| Formula | Symmetry | measured | Functional | E_form [eV/atom] |
|---|---|---|---|---|
| tetragonal MgHgTe₂ | #115 | - | r²SCAN+rVV10 | -0.58 |
| Pb2Tb2O7 | Fd-3m | - | r²SCAN+rVV10 | -2.39 |
| monoclinic Cu₁₆HgZn₇Si₈S₃₂ | #8 | - | r²SCANh | -0.70 |
| Cu2GeTe3 | Cc | Cu2GeTe3 (phase not stated): formation enthalpy = -92 kJ/mol (298 K, EMF) | r²SCAN+rVV10 | -0.10 |
| rhombohedral BaNi₂(AsO₄)₂ | #148 | - | r²SCAN+U+rVV10 | -1.84 |
| orthorhombic triiron boride | #62 | - | DFT-r2SCAN | -0.16 |
| SrAu2Al5 | Immm | - | DFT-r2SCAN | -0.50 |
| orthorhombic SrCaMgP₂ | #36 | - | DFT-r2SCAN | -1.22 |
| triclinic HfZr₈Nb₇C₁₆ | #2 | - | DFT-r2SCAN | -0.87 |
| rhombohedral Sr₂Rh₃Zn | #166 | - | DFT-PBEsol | -0.30 |
| orthorhombic BaLaCuSe₃ | #62 | - | DFT-r2SCAN | -1.88 |
| monoclinic Cs₃LaF₆ | #14 | - | DFT-r2SCAN | -3.53 |